Crystal  Space group  System  Functional  Result
Fe2GeO5(010)  P-1  -  DFT (r2SCAN)  surface energy σ 0.8 J m-2
Gd2SnO4  C2/c  -  r2SCAN+rVV10  formation energy per atom -3.1 eV atom⁻¹
TiV3N4  Cmmm  -  DFT (r2SCAN)  theoretical energy gap 0.0 eV
AgMn2InTe4  I-42m  -  r2SCAN+rVV10  shear elastic modulus 12 GPa; E 34 GPa
NiMo2N3  P6_3/mmc  double counting: fixed, bands: r2scan, kelvin: 600  r2SCAN+DMFT at 600 K with a fixed double counting, paramagnetic  DMFT spectral gap in the paramagnetic state 0.0 eV
Fe3BeSi2  P-3m1  -  DFT (r2SCAN)  bulk modulus B0 230 GPa
Al3RuO6  P2/c  -  DFT (r2SCAN)  total magnetic moment per atom 0.0 μB/atom
CrCoIrPdPtZn3  P-4m2  -  DFT (r2SCAN)  theoretical energy gap 0.0 eV
CuBe2O3  P42/mmc  -  r2SCAN+U  theoretical density 4.45 g/cm^3; decomposition energy ΔEd (compound minus competing phases) 29 meV/atom
MnIr4AlB2  R-3m  -  DFT (r2SCAN)  shear elastic modulus 139 GPa; E 354 GPa
InSn3Sb  R3m  -  r2SCAN+rVV10  V/N 35 Å3/atom
Ge3C3Sb2  P-1  -  r2SCAN+rVV10  total magnetic moment per atom 0.0 μB/atom
Y3Zr2N4  P-3m1  (01-13) surface  r2SCAN+rVV10  surface energy σ 1.4 J m-2
Na3NbO4  I-43m  -  hybrid DFT (HSE06)  theoretical energy gap 5.8 eV
YRhOsS5  P63mc  -  r2SCAN+rVV10  theoretical density 5.82 g/cm^3; decomposition energy ΔEd (compound minus competing phases) 346 meV/atom; cohesive energy per atom 5.08 eV atom⁻¹; DOS at the Fermi level 0.39 per eV per atom
GaSnO2  Pna21  -  r2SCAN+rVV10  V/N 15 Å3/atom